transition-state theory on ωB97M-V//r2SCAN+rVV10 gives 1-hexene adsorbed on SiOCH model surface of methylated a-SiO2 (2.8 Si-CH3/nm², 1.4 OH/nm²) (1.45 nm² cell) (remark: not checked against measurements; one patch of a glass that a learned potential made; the slab may have a lower form) a Arrhenius activation energy of molecular desorption (250 °C) of 0.59 eV, a log10 of the rate constant of molecular desorption in s⁻¹ (150 °C) of 10.0, a log10 of the rate constant of molecular desorption in s⁻¹ (250 °C) of 11.4, a log10 of the rate constant of molecular desorption in s⁻¹ (350 °C) of 12.3 and a log10 of the rate constant of molecular desorption in s⁻¹ (450 °C) of 12.9.